Formula	Symmetry	Theory	Result
Hf2SbTe2	R-3m	r²SCAN+rVV10	unscreened free-electron (Drude) plasma energy 3.36 eV; smallest principal value of unscreened ħω_p 1.49 eV; energy of the lowest plasmon mode 6.36 eV; αs (opaque sample) 59 %; daylight transmission at 10 nm thickness 42 %; width of the photon-energy range with hyperbolic dispersion 0.29 eV
Ti₃GaN	#221	r²SCAN	unscreened free-electron (Drude) plasma energy 1.90 eV; energy of the lowest plasmon mode 16.25 eV; αs (opaque sample) 47 %; daylight transmission at 10 nm thickness 17 %; mean imaginary part of the interband dielectric function from 800 to 2500 nm 29